DFT results

r2SCAN+rVV10 on rev-vdW-DF2 geometries run on clean W(110), ordered monolayer of the phosphonic acid C11H25O3P (R-PO(OH)2 → RPO3H* + ½ H2, R = undecyl), 4.04 × 10¹⁴ molecules/cm², 2 per cell (remark: this kind of calculation missed its lab check; such changes were mostly too negative) finished: work function difference (coated minus uncoated) = -2.92 eV